We ran PBEsol+D3(BJ) on BiAlO3 in P4mm, #99 (under an applied pressure of 10 GPa) and found that its calculated E_gap is 1.86 eV.
When Al3InSe8 in Cm, #8 is calculated with rVV10, the calculated E_gap is 0.40 eV.
When VCu in Pm-3m, #221 is calculated with AM05+SOC, the calculated E_gap is 0.00 eV.
We ran HISS+SOC on TiAl4 in I4/m and found that its calculated E_gap is 0.00 eV.